Calculated properties

Q: What does r2SCAN give for ScRhZn4 (F-43m)?
A: The mean Bader basin volume (Sc) is 10.7 Å³, the mean Bader basin volume (Rh) is 20.9 Å³ and the mean Bader basin volume (Zn) is 13.6 Å³.

Task: estimate the r2SCAN result for VWMo4 (Cmmm).
Answer: mean Bader basin volume (V) 10.6 Å³, mean Bader basin volume (W) 17.3 Å³ and mean Bader basin volume (Mo) 16.0 Å³

Task: estimate the r2SCAN result for Sr2LaAu (Amm2).
Answer: mean Bader basin volume (Sr) 41.4 Å³, mean Bader basin volume (La) 42.0 Å³ and mean Bader basin volume (Au) 44.6 Å³

Task: estimate the r²SCAN+U result for MgCdCr4O8 (F-43m).
Answer: mean Bader basin volume (Mg) 5.4 Å³, mean Bader basin volume (Cd) 15.9 Å³, mean Bader basin volume (Cr) 7.8 Å³ and mean Bader basin volume (O) 12.6 Å³